Compound; Case; Theory; Remark; Result
a-InGaZnO4 model prepared by cooling at 270 K/ps; "O atom (bonded to 3 Ga; 2.93 Å from the defect) at an O vacancy holding two H (charge +2; as one H on metal and a hydroxyl; the missing O was bonded to 2 Ga and 1 Zn; nearest metals Ga at 1.8 Å, Zn at 1.9 Å, Ga at 2.4 Å, In at 2.8 Å and Zn at 3.6 Å)"; LAK on r2SCAN geometries; "such values missed their lab check; a learned potential made the glass; includes a lasting rearrangement of the glass"; ¹⁷O quadrupole coupling constant (C_Q) 6.13 MHz
ion-pair production in the gas phase (e + MnBr(CO)3 → CO⁺ + MnBr(CO)2⁻ + e); -; B2GP-PLYP-D3(BJ)//ωB97X-D3(BJ); "not checked against measurements; the double hybrid and the other functionals disagree; a ground state's spin is unsure"; thermochemical threshold E_th(0 K) 14.21 eV
clean Ru(0001); "reaction Hf(NEtMe)4 → C12H31HfN4* + H* (by C-H scission; Hf(NEtMe)4 = tetrakis(ethylmethylamido)hafnium) at a full inhibitor layer of (dimethylamino)trimethylsilane (bound by SiMe3(NMe2) → SiC5H14N* + ½ H2; 1.9 per nm²), supercell area of 1.57 nm²"; r2SCAN+rVV10; "not checked against measurements; an unconfirmed saddle; the inhibitors move aside, over an unknown barrier"; "E_TS − E(separated reactants) -0.01 eV; activation barrier relative to the adsorbed state 0.70 eV; change in transition-state energy due to the inhibitor (inhibited − uninhibited, most favorable site on each) 3.45 eV"
an O vacancy near the interface of amorphous HfO2 on amorphous InGaZnO4; 0.1 Å into the amorphous InGaZnO4 from interface 2, total charge 0, reaction: the O vacancy + H2 → 2 H on its cations; r2SCAN + transition-state theory with a kT/h prefactor; "one path at one site in one model; not checked against measurements"; "zero-point-corrected log10 of the reverse reaction rate in s⁻¹ at 125 °C 8.1; zero-point-corrected log10 of the reverse reaction rate in s⁻¹ at 400 °C 10.3"